DFT-PBEsol predicts that ordered Na0.75Li0.25S (P-3m1) (+2.4% (0001) biaxial strain, out-of-plane dimension fixed) has a mean nearest-neighbor separation of 2.515 Å, a shortest Na–X distance (X in the first shell) of 2.803 Å and a maximum distance from Na to its first-shell neighbors of 2.967 Å. DFT-PBE gives a sheet of GeSSe a mean nearest-neighbor separation of 2.486 Å, a thickness between the outermost atoms of 3.093 Å, a cell parameter a of 3.532 Å, a cell length b of 6.126 Å and an average Ge-site bond length (6 nearest neighbors) of 2.508 Å.